Q: What does rev-vdW-DF2 give for a neutral C-on-As antisite in TiNbCAs (space group P-3m1) (32-atom cell, from the pure elements) (remark: doubtful: it includes the strain energy of another functional's geometry)?
A: The formation energy is 2.48 eV.

Task: estimate the PET-OMat-S (machine-learned potential) result for the Arᵢ[0] defect in ZnZrY (space group Cmcm) (36-atom supercell, referenced to the pure elements).
Answer: formation energy 2.94 eV

Q: What does DFT (LDA) give for a neutral Ru vacancy in V6RuPd (space group Pm-3) (32-atom cell, from the pure elements) (remark: doubtful: it includes the strain energy of another functional's geometry)?
A: The formation energy is 4.63 eV.

Task: estimate the DFT (r2SCAN) result for the Bᵢ[0] defect in Tl₃Ca (space group Pm3̄m) (Ca-rich environment, 32 atoms per supercell).
Answer: formation energy 2.27 eV